First-principles data

SiGe (space group R-3m), -0.5% biaxial strain in the (11-20) plane / MACE-MPA-0 (machine-learned potential) / lowest optical phonon frequency at Γ (imaginary shown as negative) 83.70 1/cm